## an O vacancy with added NH near the interface of amorphous SiO2 on amorphous InGaZnO4 (model 2), 1.3 Å into the amorphous InGaZnO4 from interface 2
r²SCAN results
remark: one site in one model; a lower structure may be missing; not checked against measurements
E_bind relative to a free NH radical (E_F = E_V + E_g/2 in amorphous InGaZnO4, positive if exothermic): 2.09 eV
NH binding energy in the n-type limit (ε_F at the CBM of amorphous InGaZnO4, isolated-radical reference, positive means bound): 3.60 eV